Computed values

When the protolytic elimination of HCl from YCl3 + N2H4 to form Y(NH2NH)Cl2 in the gas phase is calculated with collision-limit rate theory on ωB97M-V//ωB97X-D3(BJ) (remark: this method missed its lab check on rates; no saddle was found, and the real rate may be far lower; the pair may be trapped as a complex), the log10 of an upper limit on the reaction probability per collision at 100 °C in the high-pressure limit is -6.9, the log10 of an upper limit on the reaction probability per collision at 200 °C in the high-pressure limit is -5.6, the log10 of an upper limit on the reaction probability per collision at 300 °C in the high-pressure limit is -4.7 and the log10 of an upper limit on the reaction probability per collision at 400 °C in the high-pressure limit is -4.0. When the protonolysis reaction IrCl3 + CH3CH(CH3)OH → Ir(CH3CH(CH3)O)Cl2 + HCl in the gas phase is calculated with collision-limit rate theory on ωB97M-V//ωB97X-D3(BJ) (remark: this method missed its lab check on rates; no saddle was found, and the real rate may be far lower; needs a change of spin, so may be far slower; the pair may be trapped as a complex; strong spin-orbit coupling is left out), the log10 of an upper bound on the reaction probability per collision (100 °C, singlet path, high-pressure limit) is -3.5, the log10 of an upper bound on the reaction probability per collision (200 °C, singlet path, high-pressure limit) is -3.4, the log10 of an upper bound on the reaction probability per collision (300 °C, singlet path, high-pressure limit) is -3.3 and the log10 of an upper bound on the reaction probability per collision (400 °C, singlet path, high-pressure limit) is -3.2. When the vapor-phase ligand metathesis of NbHF4 with BH3 giving NbH2F3 and BH2F is calculated with collision-limit rate theory on ωB97M-V//ωB97X-D3(BJ) (remark: not checked against measurements; no saddle was found, and the real rate may be far lower), the log10 of an upper limit on the reaction probability per collision at 100 °C in the high-pressure limit is -2.6, the log10 of an upper limit on the reaction probability per collision at 200 °C in the high-pressure limit is -2.0, the log10 of an upper limit on the reaction probability per collision at 300 °C in the high-pressure limit is -1.6 and the log10 of an upper limit on the reaction probability per collision at 400 °C in the high-pressure limit is -1.3. When the gas-phase ligand exchange Mo(CH2CHCH2)4 + AlCl3 → Mo(CH2CHCH2)3Cl + Al(CH2CHCH2)Cl2 is calculated with collision-limit rate theory on ωB97M-V//ωB97X-D3(BJ) (remark: not checked against measurements; no saddle was found, and the real rate may be far lower; one step's saddle wasn't found in DFT), the log10 of an upper limit on the reaction probability per collision at 100 °C in the high-pressure limit is -6.1, the log10 of an upper limit on the reaction probability per collision at 200 °C in the high-pressure limit is -4.2, the log10 of an upper limit on the reaction probability per collision at 300 °C in the high-pressure limit is -2.9 and the log10 of an upper limit on the reaction probability per collision at 400 °C in the high-pressure limit is -2.0. We ran collision-limit rate theory on ωB97M-V//ωB97X-D3(BJ) on the gas-phase ligand exchange Ga(C2H5)F2 + Zn(C2H5)2 → Ga(C2H5)2F + Zn(C2H5)F (remark: not checked against measurements; no saddle was found, and the real rate may be far lower; the pair may be trapped as a complex) and found that its log10 of an upper limit on the reaction probability per collision at 300 °C in the high-pressure limit is -0.1 and its log10 of an upper limit on the reaction probability per collision at 400 °C in the high-pressure limit is -0.1. We ran collision-limit rate theory on ωB97M-V//ωB97X-D3(BJ) on the vapor-phase ligand metathesis of TaH3Br2 with BH3 giving TaH4Br and BH2Br (remark: not checked against measurements; no saddle was found, and the real rate may be far lower; the pair may be trapped as a complex) and found that its log10 of an upper limit on the reaction probability per collision at 100 °C in the high-pressure limit is -14.9, its log10 of an upper limit on the reaction probability per collision at 200 °C in the high-pressure limit is -11.5, its log10 of an upper limit on the reaction probability per collision at 300 °C in the high-pressure limit is -9.4 and its log10 of an upper limit on the reaction probability per collision at 400 °C in the high-pressure limit is -7.9. When the vapor-phase ligand metathesis of TaH(CH3)3Cl with BH3 giving TaH2(CH3)3 and BH2Cl is calculated with collision-limit rate theory on ωB97M-V//ωB97X-D3(BJ) (remark: not checked against measurements; no saddle was found, and the real rate may be far lower; the pair may be trapped as a complex), the log10 of an upper limit on the reaction probability per collision at 100 °C in the high-pressure limit is -9.6, the log10 of an upper limit on the reaction probability per collision at 200 °C in the high-pressure limit is -7.3, the log10 of an upper limit on the reaction probability per collision at 300 °C in the high-pressure limit is -5.8 and the log10 of an upper limit on the reaction probability per collision at 400 °C in the high-pressure limit is -4.8.